Computed values

## ordered In0.8Ga0.2Sb (space group Imm2, #44), (100) surface plane, thickness t = 4.6 Å
DFT-PBEsol results
electron affinity: 3.8 eV

## rutile SnO2 (space group P42/mnm), (001) surface, 9.7 Å film
DFT-HSE06 results
electron affinity: 5.8 eV
measured: SnO2 (rutile, P42/mnm): electron affinity = 4.5 eV (approximate, from conduction band minimum versus vacuum)